compound & system & method & widest F–Ta–F angle [degrees] \\
\hline
gaseous TaF5(C2H4)⁻ & doublet, anion of: (ethylene)pentafluorotantalum & ωB97X-D3(BJ) & 167 \\
gaseous TaPhF4⁻ & doublet, anion of: tetrafluoro(phenyl)tantalum & ωB97X-D3(BJ) & 159 \\